DFT results

Crystal, Space group, Case, Method, Electronic DOS in a window of about ±0.4 eV centered on the Fermi energy [states/eV per atom], Strain energy per atom [meV/atom], "Uniaxial stress (+ tensile, − compressive) [GPa]"
HfZrTa3NbC6, Cm, +1.5% uniaxial strain along [001], DFT-PBEsol, 0.302, 3.697, 7.130